FeNiO<sub>2</sub> (P4/mmm) by revPBE → net magnetic moment 0.98 μB per atom
NaAu<sub>2</sub>CdGe<sub>2</sub> (Imm2) by DFT (PBEsol) (remark: without LO-TO splitting) → highest zone-center phonon frequency 221 cm⁻¹